Crystal, Symmetry, Case, Functional, Remark, Result
Sr2Pb2O3S, Fmm2, -, rev-vdW-DF2, -, me* 0.33 m₀
α-RbAlF4, P4/mbm, -, PBE0, -, calculated min. direct gap 10.01 eV
cubic Ag2O, -, (001)-plane biaxial strain: -1%, PET-OMat-S (machine-learned potential), -, lowest zone-center optical phonon frequency (negative if imaginary) 31.82 cm-1
YGaN2, P3m1, -, PET-MAD-S 1.6 (machine-learned potential), -, volume 15 Å^3/atom
Ge1 Sb2 Se2 Te2, -, "2D sheet, biaxially strained in plane by -0.75%", RPBE, doubtful, electron affinity χ 5.0 eV
Hg6Si2O7, C2/m, "+1.6% uniaxial strain along [100], other dimensions held", HSE06@PBE, -, calculated min. direct gap 2.305 eV
ordered Ga0.75Al0.25P, P3m1, uniaxially strained by -1% along [0001], LDA, -, reciprocal of the direction-averaged inverse hole effective mass 0.293 m₀; total energy per atom referenced to zero strain 1.108 meV atom⁻¹; uniaxial tensile stress (negative in compression) -1.765 GPa
niobium tungsten selenide (NbWSe4), P-6m2, (0001)-plane biaxial strain: +2.4%, rev-vdW-DF2, -, DOS within ~0.2 eV of EF 0.495 states/eV per atom; total energy per atom referenced to zero strain 14.96 meV atom⁻¹; mean biaxial stress (tension positive) 4.429 GPa